According to LAK on r2SCAN geometries, an O atom (bonded to 1 In, 1 Ga and 2 Zn; 2.85 Å from the defect) at an O vacancy with one H 3.5 Å away (charge -1; as H on metal; the missing O was bonded to 2 In and 1 Zn; the metals nearest to the vacant site are In at 1.6 Å, Zn at 1.7 Å, Zn at 1.8 Å, In at 3.6 Å and Zn at 4.0 Å) in amorphous In-Ga-Zn-O (In:Ga:Zn = 2:1:2) (remark: such values missed their lab check; a learned potential made the glass; metals trap two of the electrons, and in HSE06 such forms are almost never as stable as charge +1) has a C_Q(¹⁷O) of 1.64 MHz. At the PBEsol on rescaled r2SCAN geometries level, a freestanding (110) thin film (t = 1.3 nm) of scandium trialuminide (Al3Sc) (Pm-3m, no. 221) (9 atomic layers, both faces Al-terminated, with 4.2 N atoms/nm² adsorbed in an ordered layer on the top face, 300 K, current along [001]) (remark: not checked against measurements) shows a width-normalised ballistic conductance for a chemical potential shift of -0.2 eV of 9.04 G₀/nm, a width-normalised ballistic conductance for a chemical potential shift of -0.1 eV of 8.53 G₀/nm, a width-normalised ballistic conductance for a chemical potential shift of +0.1 eV of 7.11 G₀/nm and a width-normalised ballistic conductance for a chemical potential shift of +0.2 eV of 7.31 G₀/nm. At the r2SCAN+rVV10//rev-vdW-DF2 level, the reaction Ni(tmeda)Cl2(g) + 3 SiH4(g) → NiSi2(s) + tmeda(g) + SiCl2(g) + 6 H2(g) (tmeda: tetramethylethylenediamine) (remark: this method missed its lab check, putting depositions too far uphill) shows a reaction energy (electronic) of 0.06 eV, a reaction free energy at 200 °C with each gas at 1 bar of -2.64 eV, a reaction free energy at 300 °C with each gas at 1 bar of -3.14 eV and a reaction free energy at 400 °C with each gas at 1 bar of -3.65 eV. According to HSE06 on r2SCAN geometries, an O atom (bonded to 1 In, 1 Ga and 1 Zn; 3.84 Å from the defect) at interstitial H (charge +1; as a hydroxyl; nearest metals Ga at 2.4 Å, Ga at 2.5 Å, In at 2.6 Å, Ga at 2.7 Å and In at 3.0 Å) in amorphous In-Ga-Zn oxide (In:Ga:Zn = 1:2:1) (remark: such values missed their lab check; a learned potential made the glass) has a C_Q(¹⁷O) of 3.15 MHz. At the r2SCAN+rVV10 on rev-vdW-DF2 geometries level, an ordered monolayer of the phosphonic acid C6H6F9O3P (R-PO(OH)2 → RPO3H* + ½ H2, R = 1H,1H,2H,2H-perfluorohexyl) on bare Al(111) (remark: this kind of calculation missed its lab check) shows a most stable coverage by energy per molecule (among 2.42, 2.9 and 3.63) of 3.63 molecules/nm². According to LAK ΔSCF on r2SCAN geometries, an O atom (of a hydroxyl; neighbours In at 2.10 Å (which has 6 O), In at 2.12 Å (6 O); H at 0.982 Å; 0.98 Å from the defect) at interstitial H (charge +1; as a hydroxyl; nearest metals In at 2.5 Å, In at 2.5 Å, In at 2.6 Å, In at 2.9 Å and Ga at 3.0 Å) in a-In-Ga-O (cation ratio In:Ga = 2:1) (remark: a learned potential made the glass; without the cell's charged background, about 0.2 eV higher per unit of positive charge) has an E_B(O 1s) − ⟨E_B(O 1s, defect-free film)⟩ of 1.01 eV. At the r2SCAN+rVV10 with PBEsol's Born charges and ε∞ level, perovskite-type SrTiO3 in which calcium replaces 4 of the strontium atoms and hafnium replaces 4 of the titanium atoms in 8 formula units (one quasi-random cell, stress-free, space group P1, pseudocubic axes a ≤ b ≤ c, single domain at 0 K and fixed strain) (remark: this method missed its lab check; the perovskite cell's tilts and polarity may come from its cation order; seems to include a switch that may be irreversible; the cell is polar, so this may be a frozen ferroelectric's response; omits the quantum motion that keeps real SrTiO3 non-polar) shows a differential permittivity along a averaged over fields from −1 to +1 MV/cm of 87.0, a P_ind at 1 MV/cm along the less polarizable of +a and −a of 5.46 μC cm⁻², an energy storage density at 1 MV/cm along the a axis, in the stiffer sense of 2.47 J/cm³, an electric-field-induced polarisation at 1 MV/cm along the softer of the ±a directions of 9.76 μC cm⁻² and a dielectric energy density under 1 MV/cm applied in the more polarizable sense along a of 3.84 J/cm³. According to r2SCAN, a Zn-for-Al substitution paired with a Ca-for-Al substitution in alpha-aluminum(III) oxide (R-3c, no. 167) (in its lowest form at each charge) (remark: not checked against measurements) has a lowest principal elastic dipole moment at charge 0 (positive sign: defect expands the lattice) of 23.8 eV, an intermediate principal elastic dipole component, charge 0 (sign convention: positive = expansive) of 26.7 eV and a P_1 in the 0 charge state (elastic dipole principal values ordered P_1 ≥ P_2 ≥ P_3, positive for dilatation of the crystal) of 36.6 eV.